With r2SCAN, we obtain for hexagonal NiHf$_{6}$Sb$_{2}$ (P$\bar{6}$2m) a net magnetization of 0.00 μB/atom.

With PBE, we obtain for hexagonal TaNdN$_{2}$ (P6$_{3}$/mmc) (remark: 4f moments left out) a net magnetization of 0.00 μB/atom.

Calculations on NaTi2VO6 (Amm2) with r2SCAN (remark: the magnetic order is undecided) yield a net magnetization of 0.20 μB/atom.

Calculations on Li4Cu2Se3 (I-4m2) with r2SCANh yield a net magnetization of 0.00 μB/atom.

With PBE, we obtain for triclinic titanium(III) bromide (P$\bar{1}$) a net magnetization of 0.25 μB/atom.

Calculations on monoclinic CoNiF$_{6}$ (P2$_{1}$/c) with r2SCAN+U yield a net magnetization of 0.00 μB/atom.

Calculations on EuGdAgS3 (C2/m) with r2SCAN+rVV10 (remark: the magnetic order is undecided) yield a net magnetization of 2.33 μB/atom.

Calculations on Sr2IrSi3 (P6/mmm) with r2SCAN yield a net magnetization of 0.00 μB/atom.

Calculations on LiMo3Se3 (P-3) with r2SCANh yield a net magnetization of 0.00 μB/atom.

With r2SCAN+rVV10, we obtain for cubic TaK$_{3}$S$_{4}$ (P$\bar{4}$3m) a net magnetization of 0.00 μB/atom.

With PBE, we obtain for hexagonal chromium(III) nitride (P6$_{3}$mc) a net magnetization of 0.04 μB/atom.

With r2SCAN+rVV10, we obtain for CsCdBr3 (P63/mmc) a net magnetization of 0.00 μB/atom.